Computed values

compound  symmetry  method  result
monoclinic Cs3Au3Tl  #12  DFT (r2SCAN)  average net Bader charge per Cs atom 0.72 e; average net Bader charge per Au atom -0.76 e; average net Bader charge per Tl atom 0.13 e
tetragonal PbAcO2Cl  #107  r2SCAN+rVV10  average net Bader charge per Pb atom 1.29 e; average net Bader charge per Ac atom 2.23 e; average net Bader charge per O atom -1.35 e; average net Bader charge per Cl atom -0.83 e
monoclinic La2Ag2As3  #12  DFT (r2SCAN)  average net Bader charge per La atom 1.64 e; average net Bader charge per Ag atom 0.00 e; average net Bader charge per As atom -1.09 e
CsW(PO4)2  C2/m  r2SCAN+U  average net Bader charge per Cs atom 0.93 e; average net Bader charge per W atom 3.04 e; average net Bader charge per P atom 3.88 e; average net Bader charge per O atom -1.47 e
tetragonal Ta5W  #123  DFT (r2SCAN)  average net Bader charge per Ta atom 0.16 e; average net Bader charge per W atom -0.78 e
orthorhombic ordered HfGe0.5Si0.5  #38  DFT (r2SCAN)  average net Bader charge per Hf atom 1.36 e; average net Bader charge per Ge atom -1.43 e; average net Bader charge per Si atom -1.28 e
monoclinic FrFeS2  #15  r2SCAN+rVV10  average net Bader charge per Fr atom 0.84 e; average net Bader charge per Fe atom 1.12 e; average net Bader charge per S atom -0.98 e
Mg2Pd5Ag  Pbam  DFT (r2SCAN)  average net Bader charge per Mg atom 1.62 e; average net Bader charge per Pd atom -0.60 e; average net Bader charge per Ag atom -0.24 e
orthorhombic Zr6Co5Cu  #71  DFT (r2SCAN)  average net Bader charge per Zr atom 1.34 e; average net Bader charge per Co atom -1.37 e; average net Bader charge per Cu atom -1.23 e
orthorhombic ZrAlSi  #63  DFT (r2SCAN)  average net Bader charge per Zr atom 1.34 e; average net Bader charge per Al atom 1.12 e; average net Bader charge per Si atom -2.47 e
SrScPuO6  P-31c  r2SCAN+U  average net Bader charge per Sr atom 1.71 e; average net Bader charge per Sc atom 2.09 e; average net Bader charge per Pu atom 2.74 e; average net Bader charge per O atom -1.09 e
orthorhombic Sr4Al3Ge  #25  DFT (r2SCAN)  average net Bader charge per Sr atom 1.30 e; average net Bader charge per Al atom -1.01 e; average net Bader charge per Ge atom -2.17 e
cubic NiPSe  #198  DFT (r2SCAN)  average net Bader charge per Ni atom 0.34 e; average net Bader charge per P atom -0.01 e; average net Bader charge per Se atom -0.32 e
monoclinic Hg2ZnTe3  #9  r2SCAN+rVV10  average net Bader charge per Hg atom 0.17 e; average net Bader charge per Zn atom 0.59 e; average net Bader charge per Te atom -0.31 e
orthorhombic BaCa2Ag  #71  DFT (r2SCAN)  average net Bader charge per Ba atom 0.90 e; average net Bader charge per Ca atom 0.56 e; average net Bader charge per Ag atom -2.02 e
monoclinic Y3FeSn3  #12  DFT (r2SCAN)  average net Bader charge per Y atom 1.56 e; average net Bader charge per Fe atom -0.32 e; average net Bader charge per Sn atom -1.45 e